Computed values

compound & space group & case & functional & net spin moment [μB per atom] \\
\hline
ScNiO$_{3}$ & #161 & - & rSCAN & 0.20 \\
VIn$_{3}$O$_{6}$ & #146 & spins alternating (0001) planes & mBEEF & 0.00 \\
Zr$_{3}$CrAl$_{2}$C$_{2}$ & #156 & - & PBEsol & 0.14 \\
TaV$_{3}$O$_{8}$ & #148 & - & PBEsol & 0.33 \\